[r2SCAN meta-GGA] orthorhombic intermetallic La5Ir6In11 (Cmmm, #65): DOS(EF) (with SOC) = 0.44 per eV per atom
[r2SCAN+U] monoclinic Li2Mn(CO3)(PO4) (P2_1/m, #11): Mn atomic magnetic moment μ(Mn) = 3.34 Bohr magnetons